At the DFT (r2SCAN) level, the (110) face of ZnPtHfMg in F-43m (t_film = 4.5 Å) shows a work function of 4.11 eV.
At the DFT (LDA) level, the (100) face of CoMo2B2 in Immm (t_film = 7.9 Å) (remark: doubtful: the cells may differ in a second way, such as a distortion that only some of them made, so their differences needn't come from the stated change) shows a work function of 4.59 eV.
According to r²SCAN+SOC, the (110) face of Pd8Te in I4/mmm (t_film = 11.7 Å) has a work function of 4.91 eV.
According to DFT (r2SCAN), the (010) surface of La2CoAg in P21/m (11.1 Å film) has a work function of 2.64 eV.
At the hybrid DFT (HSE06) level, a (110) film of K2NaZnF6 (about 9 Å thick, with Br for the outermost F) (remark: doubtful) shows a work function of 6.48 eV.
According to DFT (PBEsol), the (100) face of Ir5Mo in C2/m (t_film = 12.2 Å) has a work function of 4.95 eV.
At the DFT (PBEsol) level, the (100) face of VTaSi in P4/nmm (t_film = 15.8 Å) shows a work function of 4.47 eV.
According to r²SCAN+SOC, the (100) face of Pt3W in Pmmn (t_film = 4.5 Å) has a work function of 5.38 eV.
At the DFT (PBEsol) level, the (001) face of Mo2TaTi in Cmcm (t_film = 6.7 Å) shows a work function of 4.74 eV.
At the BEEF-vdW level, a (110) film of ordered Sr0.5Ca0.5Ag (thickness: approx. 11 Å) shows a work function of 2.86 eV.
At the AM05 level, the (11-20) face of Pt2LaSrAs2 in P-3m1 (t_film = 8.6 Å) shows a work function of 3.67 eV.
According to DFT (r2SCAN), the (110) face of Al5Pt4Rh in P4/m (t_film = 4.8 Å) has a work function of 4.60 eV.